Simulation summary

Ni$_{2}$Mo (space group P6/mmm, hexagonal) | r²SCAN | formation energy per atom: -0.02 eV/atom
Ga$_{5}$Mn$_{2}$ (space group P4/mbm, tetragonal) | SevenNet-l3i5 (machine-learned potential) | formation energy per atom: -0.15 eV/atom
Fe3Si4 (space group C2/m) | MS1 (remark: doubtful: it includes the strain energy of another functional's geometry) | formation energy per atom: -0.07 eV/atom
Rh7In3 (space group C2/m) | PBEsol | formation energy per atom: -0.16 eV/atom
Ag2GaBO4 (space group I-4) | PBEsol | formation energy per atom: -1.37 eV/atom
Fe$_{6}$Pd (space group C2/m, monoclinic) | r²SCAN (remark: doubtful: it includes the strain energy of another functional's geometry) | formation energy per atom: -0.02 eV/atom
Co11Pb3Si2 (space group P4/mmm) | SevenNet-0 (machine-learned potential) | formation energy per atom: 0.16 eV/atom
SnCu$_{2}$LaSb (space group P4/nmm, tetragonal) | r²SCAN+SOC (remark: doubtful: it includes the strain energy of another functional's geometry) | formation energy per atom: -0.60 eV/atom